DFT results

PtNiCo$_2$ [#74] was studied in DFT (r2SCAN), where its enthalpy of formation equals 0.0 eV/atom.
PtFeO$_4$ [#11] was studied in DFT (r2SCAN), where its enthalpy of formation equals -1.0 eV/atom.